{"compound": "monoclinic Ca2AgSn2", "space_group": "C2/m, #12", "method": "DFT (r2SCAN)", "principal EFG component V_zz at the Ag site [×10²¹ V/m²]": 6.06, "silver electric field gradient (EFG) asymmetry parameter": 0.49}
{"compound": "hexagonal LaYNi4Sn2", "space_group": "P-6m2, #187", "method": "DFT (r2SCAN)", "ρ × λ (worst axis) [×10⁻¹⁶ Ω m²]": 17.1}